Calculated properties

With TPSS, we obtain for the (010) surface of Al3PAs2 (Cmc21) (10.3 Å film) an ionization energy of 5.50 eV.

Calculations on a freestanding sheet of Ga$_{3}$In$_{3}$SSe$_{5}$ with DFT-HSE06 yield an ionization energy of 6.28 eV.